r²SCAN+rVV10//rev-vdW-DF2 gives SiO(ads) on NiSi(111) with Ni/Si termination (remark: the same calculation in rev-vdW-DF2 missed its lab check) an adsorption energy E_ads (negative = bound) of -3.84 eV and a formation energy relative to H₂O(g), SiH₄(g) and H₂(g) of -2.09 eV.